DFT results

r2SCAN+rVV10 run on Ba2PtSe (P6_3/mmc), neutral Vac_{Se} defect finished: vacancy-induced change in total magnetic moment = 0.81 μB
r2SCAN+U+rVV10 run on iron dinitrate (Fe(NO3)2) (C2/c), (110) slab finished: ionization energy = 6.71 eV
DFT-r2SCAN run on Pd4AgHg3 (P4/mmm), (110) surface finished: surface energy = 1.02 J/m²
r2SCAN+D4 run on B4As4S7 (P-1) finished: modulus of elasticity in shear = 18 GPa, elastic modulus (E) = 45 GPa
DFT-r2SCAN run on Pd3Al4Ge(10-11) (R3m) finished: surface energy = 1.30 J/m²
DFT-HSE06 run on Be3WN4 (Pmn2_1) finished: magnetic moment = 0.00 μB/atom
DFT-r2SCAN run on MgRh2Ga (P6_3/mmc) finished: V/N = 15.7 Å³ per atom
r2SCAN+rVV10 run on NaAgF2 (R-3m) finished: bulk modulus B = 66 GPa
DFT-r2SCAN run on ScTi3N2(10-12) (P6_3/mmc) finished: WF = 3.39 eV
DFT-r2SCAN run on Pd5B2 (C2/c) finished: modulus of elasticity in shear = 55 GPa, elastic modulus (E) = 151 GPa
r2SCAN+rVV10 run on LiTeO2Br (P2_1/m) finished: computed band-gap energy = 2.94 eV
DFT-r2SCAN run on LiNbO2 (P63/mmc) finished: modulus of elasticity in shear = 87 GPa, elastic modulus (E) = 221 GPa
DFT-r2SCAN run on Pd4AuHg3(113) (P4/mmm) finished: surface energy = 1.09 J/m²
r2SCAN+rVV10 run on Cs7Ca2H11 (I4/mmm) finished: formation energy = -0.42 eV atom⁻¹
a fit to the RPA's screening (on r2SCAN's bands) run on CuBe2GaSe4 (I-4) finished: range-separation parameter = 1.25 Å⁻¹
a hydrogen-like model (on r2SCAN's band mass) run on HgCdIn6Ge6Sb2O28 (R-3m), O vacancy (remark: a hydrogen-like estimate) finished: E_C − E_D (HSE06) = 0.00 eV, distance of the deepest anion-vacancy transition level from the closest band edge in HSE06 = 0.02 eV
DFT-r2SCAN run on TiAu2 (I4/mmm), spin-paired calculation finished: formation energy = -0.46 eV atom⁻¹
DFT-r2SCAN run on La5NiBi3 (P-62m) finished: magnetic moment = 0.00 μB/atom
RPBE run on RhPdAuIn2(001) (Amm2) finished: E_ads(H) from RPBE = -0.15 eV
r2SCANh run on AlReO4 (C2/m) finished: computed direct band gap = 0.60 eV, ρ_calc = 7.94 g/cm3, energy relative to competing phases = -5 meV/atom
DFT-PBEsol run on CsY30N30 (Fmmm) finished: V/N = 16.4 Å³ per atom
HSEsol run on PbMg3Be8Te12 (P1) finished: computed band-gap energy = 1.30 eV
DFT-r2SCAN run on Sc3Zr6C8 (P1) finished: modulus of elasticity in shear = 134 GPa, elastic modulus (E) = 320 GPa
r2SCAN+rVV10 run on CsOsO4 (Pbcn) finished: maximum magnetic moment on an individual atom = 0.29 μB, saturation magnetization = 0.00 T, energy by which FM order is favored over the best competing order = -4 meV per magnetic atom